| Formula | System | Method | Remark | Result |
|---|---|---|---|---|
| TiO$_2$:Mg,Sb (rutile, 4 Mg_Ti + 8 Sb_Ti in 12 f.u.) | lowest arrangement found, stress-free, space group P42/mnm | r2SCAN+rVV10 | not checked against measurements | average Sb bond length 1.989 Å; shortest Sb–X bond (X = any bonded atom) 1.981 Å; ECN of Sb 6; maximum displacement d$_{max}$ of Sb from its ideal site 0.01 Å; average Mg bond length 2.047 Å; shortest Mg–X bond (X = any bonded atom) 2.035 Å |
| anatase TiO$_2$ co-doped with 4 Zn and 8 Sb on Ti sites per 12 formula units | lowest arrangement found, stress-free, space group Cm | r2SCAN+rVV10 | not checked against measurements | average Sb bond length 1.986 Å; shortest Sb–X bond (X = any bonded atom) 1.894 Å; ECN of Sb 5.9; maximum displacement d$_{max}$ of Sb from its ideal site 0.09 Å; average Zn bond length 2.068 Å; shortest Zn–X bond (X = any bonded atom) 1.948 Å |